Computed values

surface reaction CH2CNC_ads → CHCNC_ads + H_ads on single-crystal Ru(10-15) / r2SCAN+rVV10//rev-vdW-DF2 (remark: the same calculation in rev-vdW-DF2 missed its lab check) / forward activation barrier from the adsorbed reactant 0.94 eV
reaction Mo(EtCp)2* → Mo(cyclo[C(CH2CH2)CHCHCHCH])(EtCp)* + H* on Mo(110) / rev-vdW-DF2 (remark: this method missed its lab check) / forward activation barrier from the adsorbed reactant 0.75 eV